Calculated properties

Crystal  Space group  Method  Calculated Eg (with SOC) [eV]  Theoretical density [g/cc]  Energy relative to competing phases [meV per atom]
triclinic IrTa₇Nb₇ReO₄₀  P1  r2SCANh  0.95  5.00  113